Calculated properties

Calculations on HfZr2TiN4 [C2/m] with AM05 yield a density of states within about 0.2 eV of the Fermi level of 0.360 states/eV per atom. Calculations on ScGaSi2O7 [C2] with DSH yield a calculated band gap of 7.81 eV. With HSE06 hybrid DFT, we obtain for a Ga-for-Au substitution (GaAu) in RhNiAuIn [F-43m] (1 out of 8) a density of states within about 0.4 eV of the Fermi level of 0.279 states/eV per atom. With r2SCAN+SOC, we obtain for Hf substituting for Ti in TiMo2 [I4/mmm] (1 in 9) (remark: doubtful: it includes the strain energy of another functional's geometry) a substitution energy of 0.23 eV.